Task: estimate the r2SCAN+rVV10 result for a sheet of MoTe4Br (P-1) (1 layer).
Answer: electron effective mass 0.47 m_e

Q: What does PET-OMAD-S (machine-learned potential) give for the In₂NSb(112̄0) surface (R3m) (3.9 Å film)?
A: The surface energy is 0.21 J/m2.

Task: estimate the DFT-PBE result for the (001) surface of titanium(II) selenide (TiSe) (Pnma) (6.2 Å film).
Answer: work function 3.88 eV

Q: What does revPBE give for a germanium-on-aluminum substitution (Ge(Al)) (site 1 of 2) in rhombohedral tetraaluminium tricarbide (1 in 16) (remark: doubtful)?
A: The net spin moment of the cell is 0.080 μB and the largest spin moment on one atom is 0.002 μB.

Q: What does DFT-PBEsol give for a neutral Cs interstitial in CsNiCl3 (P63/mmc) (30-atom cell)?
A: The net spin moment of the cell is 11 μB and the largest spin moment on one atom is 1.398 μB.

Task: estimate the DFT-PBE result for the WGeSi(001) surface (C2/m) (12.2 Å film).
Answer: work function 4.81 eV

Q: What does revPBE+D3(BJ) give for lithium nitrate (LiNO₃) (R3̄c)?
A: The calculated band gap is 2.99 eV.

Q: What does DFT-PBEsol give for KLiNb₂O₆ (R3)?
A: The volume is 12.4 Å³/atom.

Task: estimate the DFT-r2SCAN result for the ScTaFeCo(110) surface (P4mm) (6.5 Å film) (remark: doubtful: it includes the strain energy of another functional's geometry).
Answer: surface energy 2.24 J/m2

Task: estimate the DFT-PBE result for a neutral silicon antisite on the germanium site (Si(Ge)) (next to 4 Ge) in Ge₂Si₃ (R3m) (40-atom cell).
Answer: mean outward shift of the defect site's first shell of neighbours -0.039 Å and largest shift of a host atom 0.049 Å

Task: estimate the MACE-MPA-0+D3(BJ) (machine-learned potential) result for Mg₂VBr₆ (P3̄1m).
Answer: formation energy -1.46 eV/atom

Task: estimate the DFT-PBE result for calcium difluoride (CaF₂) (Fm3̄m).
Answer: calculated widest gap near the Fermi level 7.142 eV and calculated gap between filled and empty levels 7.142 eV
Measurements on CaF2 (Fm-3m) find a band gap of 12.2 eV (fluorite, low temperature).